## vacuum-separated Hf0.5Zr0.5O2 (101) slab containing 6 cation planes and constructed from the tetragonal structure (space group P42/nmc), indices on the 3.6×3.6×5.2 Å cell, Hf/Zr in alternate planes, no passivation, 1 Ba_Hf and 1 V_O per 45 Å² supercell, dopants directly beneath the surface cation layer
r2SCAN+rVV10 results
remark: not checked against measurements; the doped film is only metastable
energy of solution per Ba ion, rock-salt BaO taken up, monoclinic HfO2 given off: 0.075 eV per Ba
vacuum-level step change ΔΔE_vac (doped minus undoped, dopant side minus opposite side): -0.65 eV

## a free-standing (001) film of 6 cation layers cut from polar orthorhombic (Pca21) ZrO2, polar axis c, 1×2 cell, with 2 × (OH⁻ added on the positive face and H⁺ added on the negative face), doped with 1 Ba for Zr and 1 O vacancy per 53 Å² cell, dopants in the outermost cation layer at the polarization's negative face
r2SCAN on r2SCAN+rVV10 geometries results
remark: not checked against measurements; includes a lasting rearrangement of the host
energy of solution per Ba ion, rock-salt BaO taken up, monoclinic ZrO2 given off: -2.008 eV per Ba

## unsupported 6-cation-layer (100) slab cleaved from ferroelectric o-HfO2 (Pca21), polar axis: c, supercell: 1×2 (51 Å²), surfaces: bare, defects per supercell: 1 Ba_Hf + 1 V_O, dopant position: second cation layer
one-shot HSE06 on r2SCAN+rVV10 orbitals and geometries results
remark: not checked against measurements; includes a lasting rearrangement of the host
energy of solution per Ba ion, rock-salt BaO taken up, monoclinic HfO2 given off: 0.853 eV per Ba